Simulation summary

Calculations on the (001) surface of Ta2Ru3Pd3 (Pmmm) with the study of adsorption in the RPA (on RPBE's orbitals and structures) yield an energy of CO on one atom less that at its best other site, in the RPA of -0.13 eV. Calculations on a (111) slab of Ni$_{2}$Zn$_{3}$Si (Fd$\bar{3}$m) with the study of adsorption in the RPA (on RPBE's orbitals and structures) yield an energy of CO on one atom less that at its best other site, in the RPA of 0.01 eV.